Calculated properties

(111)-oriented silicon with its outermost atoms capped 1:1 by OH, Zr atom (in Cl3Zr; bonded to 3 Cl, and to 3 O of the surface) of reacted ZrCl4 (split into Cl3Zr (on O) and Cl (with no bond to the surface)), at a coverage of 0.87/nm²; r²SCAN+rVV10 (remark: an idealized termination; other products may be lower); minimum Zr–Cl bond length 2.34 Å; longest Zr–Cl bond length 2.42 Å; minimum Zr–O bond distance to the substrate 2.18 Å; d_max(Zr–O) to the surface 2.34 Å; height along the surface normal, measured from the adsorbate-free slab's topmost heavy atom 1.3 Å